First-principles data

Ru(CO)4* → Ru(CO)3* + CO* on NH-precovered Ru(0001) (7.9 NH/nm²), slab area 1.02 × 10⁻¹⁴ cm² per cell | rev-vdW-DF2 (remark: the layer rearranges into a higher form than its reference, and a lower one may exist) | r(Ru···C) of the scissile bond in the transition structure 2.60 Å | magnitude of the TS imaginary frequency with the slab atoms held fixed 189 cm⁻¹ | net Bader charge of the adsorbate at the transition state -0.92 e | ZPE correction to E_a,fwd -0.03 eV